First-principles data

Compound; Symmetry; Functional; Remark; Result; observed
Cs2(NO2)Cl; Pmc21; the Bethe-Salpeter equation (on r2SCAN's bands); -; "lowest singlet exciton binding energy from the Bethe–Salpeter equation 3.821 eV; S1–T1 exciton energy gap 1091.7 meV"; -
LuTaC2; P4/mmm; r2SCAN+rVV10; -; net spin moment 0.00 μB/atom; -
BaAl2O(BO3)2; R32, No. 155; DFT (r2SCAN); -; ΔHf -3.06 eV/atom; -
ScTiB4; P6/mmm, No. 191; DFT (r2SCAN); -; "minimum over directions of the r2SCAN phonon-limited resistivity ρ at room temperature 6.75 μΩ-cm; r2SCAN electrical resistivity anisotropy ratio (max/min) 1.18; electrical resistivity due to phonon scattering at 77 K, calculated with Ziman's formula and the r2SCAN functional 0.16 μΩ-cm; temperature coefficient of resistivity (TCR) due to electron-phonon scattering at room temperature 0.56 % per K; Drude relaxation time at room temperature (r2SCAN) 24.2 fs; unscreened plasma frequency ωp from the r²SCAN functional 5.33 eV"; -
Pt3SeSBr2; Imm2; DFT (r2SCAN); -; average volume per atom 23.4 Å3/atom; -
Bi2S3; R-3m, No. 166; r2SCAN+D4; -; "ρ_calc 6.47 g/cc; energy relative to the most stable decomposition products 32 meV per atom"; Bi2S3 (orthorhombic, Pnma): density = 6.78 g/cm³ (298 K)
BaMo3N6; P6322; DFT (r2SCAN); the magnetic order is undecided; "site magnetic moment (max.) 0.21 μ_B; magnetic polarization J 0.15 T; unsigned degree of spin polarisation at EF 50 %; energy by which FM order is favored over the best competing order 1 meV per magnetic atom"; -
γ-Li3PS4; -; DFT (r2SCAN); -; net spin moment 0.00 μB/atom; -
LiCaScN2; P3m1; G₀W₀@r2SCAN; -; "minimum direct G0W0 band gap (r2SCAN starting point) 4.25 eV; ΔEg (direct minus fundamental, G0W0 from r²SCAN) 0.40 eV"; -
Na(H2S)(SeH); C2/m, No. 12; r2SCAN+rVV10; -; effective mass of electrons 0.44 m₀; -
Ta2NiH2; I4/mmm, No. 139; DFT (r2SCAN); -; "ρ_calc 13.68 g/cc; cohesive energy of the solid 5.20 eV/atom; DOS at EF 0.46 per eV per atom"; -
rock-salt TlCl; Fm-3m, No. 225; the Bethe-Salpeter equation (on r2SCAN's bands); -; "lowest singlet exciton binding energy from the Bethe–Salpeter equation 0.196 eV; energy of the first bright exciton relative to the lowest singlet exciton 0.000 meV"; TlCl (Pm-3m): exciton binding energy = 0.011 eV